{"compound": "SiC (4H polytype, (0001) surface, one H bound to each top Si)", "system": "reaction Si-H* + Hf(MeCp)2Me(OMe) → Si-OMe* + HfH(MeCp)2Me (Hf(MeCp)2Me(OMe) = methoxo(methyl)bis(methylcyclopentadienyl)hafnium), 0.98 nm² supercell", "method": "rev-vdW-DF2//r²SCAN+rVV10", "remark": "r2SCAN+rVV10 missed its lab check on barriers; a lower path may exist; on the hexagonally stacked one of this polytype's two terraces", "activation barrier (from the adsorbed state) [eV]": 2.58, "transition-state energy (relative to the separated reactants) [eV]": 1.98}
{"compound": "α-cristobalite SiO2(101) with 4.9 Cl per nm²", "system": "reaction Mo(PhEt)2 → Mo(PhEt)* + PhEt (Mo(PhEt)2 = bis(ethylbenzene)molybdenum), 1.63 nm² cell", "method": "ωB97M-V//r²SCAN+rVV10", "remark": "r2SCAN+rVV10 missed its lab check on barriers; a higher saddle may lie on the way; a lower path may exist", "activation barrier (from the adsorbed state) [eV]": 2.53, "transition-state energy (relative to the separated reactants) [eV]": 1.77}
{"compound": "Si(100)-(2×1) surface with one NH2 and one H per dimer and all NH2 groups aligned on one side of the row", "system": "reaction Mo(CO)6 → MoC6O6(NH2)* (in which the surface's Si-N bond parts, with what it took from the surface in brackets), 1.18 nm² supercell", "method": "r²SCAN+rVV10", "remark": "this method missed its lab check on barriers", "activation barrier (from the adsorbed state) [eV]": 1.19, "transition-state energy (relative to the separated reactants) [eV]": 0.69}
{"compound": "bare Cu(111)", "system": "reaction Ir(MeCp)(chd) → C12H14Ir* + H* (by C-H scission; Ir(MeCp)(chd) = (1,3-cyclohexadiene)(methylcyclopentadienyl)iridium), 0.88 nm² cell", "method": "RPBE//r²SCAN+rVV10", "remark": "r2SCAN+rVV10 missed its lab check on barriers", "activation barrier (from the adsorbed state) [eV]": 1.78, "transition-state energy (relative to the separated reactants) [eV]": 2.26}
{"compound": "amorphous HfO2 with 6.7 OH/nm²", "system": "reaction C8H11O2Si* + H* → C6H6 + C2H6O2Si* at a full inhibitor layer of trimethoxy(phenyl)silane (bound by SiPh(OMe)3 + H* → SiC8H11O2* + CH4O; 2.5 per nm²), 1.19 nm² supercell", "method": "ωB97M-V//r²SCAN+rVV10", "remark": "r2SCAN+rVV10 missed its lab check on layers' densities and losses; one patch of a glass that a learned potential made; other bonds change too", "activation barrier [eV]": 1.84, "reaction energy (to the adsorbed products) [eV]": -0.50, "reaction energy (to the separated products) [eV]": -0.13, "desorption energy of the gaseous product [eV]": 0.37}
{"compound": "amorphous TiO2 with 4.1 OH/nm², functionalized by O-H* + MoOCl4 → O-MoOCl3* + HCl", "system": "reaction MoOCl3* + H2 → MoHOCl2* + HCl, 1.46 nm² supercell", "method": "ωB97M-V//r²SCAN+rVV10", "remark": "not checked against measurements; an unconfirmed saddle; one patch of a glass that a learned potential made", "activation barrier (from the adsorbed state) [eV]": 0.93, "transition-state energy (relative to the separated reactants) [eV]": 0.86}
{"compound": "bare TiN(100)", "system": "reaction W(CO)6 → W(CO)5* + CO* at a full inhibitor layer of aniline (bound by aniline → C6H6N* + ½ H2; 4.5 per nm²), 1.78 nm² cell", "method": "rev-vdW-DF2//r²SCAN+rVV10", "remark": "not checked against measurements; an unconfirmed saddle; its electronic state is in doubt", "activation barrier (from the adsorbed state) [eV]": 2.43}
{"compound": "bare cubic TaN(100), distorted", "system": "reaction Ru(acac)3 → Ru(acac)2* + acac* (Ru(acac)3 = tris(acetylacetonato)ruthenium), 1.54 nm² supercell", "method": "r²SCAN+rVV10", "remark": "this method missed its lab check on barriers; crowded by its periodic images; from a constrained structure, not a true saddle; the adsorbed molecule has a nearly broken bond; the ideal slab's distortion is peculiar to this cell", "activation barrier (from the adsorbed state) [eV]": 0.75}